Calculated properties

With optB88-vdW//rev-vdW-DF2, we obtain for decomposition of surface-bound cyclo[C(C(C)(CH3))CCC(CH)CHCH] to adsorbed cyclo[C(C(C)(CH3))CCC(C)CHCH] and adsorbed H over Ru(0001) (remark: not checked against measurements) a reaction energy at infinite separation of the adsorbed species of -0.01 eV.
Calculations on the reaction Ru(tmm)(CO)3 → Ru(tmm)(CO)2* + CO* (Ru(tmm)(CO)3 = tricarbonyl(trimethylenemethane)ruthenium) at a full inhibitor layer of aniline (bound by aniline → C6H6N* + ½ H2; 2.6 per nm²) on bare Mo(110) surface (surface cell area 1.54 nm²) with r2SCAN+rVV10 (remark: not checked against measurements; the inhibitors move aside, over an unknown barrier) yield an energy change of reaction from isolated reactants to adsorbed products of -0.23 eV.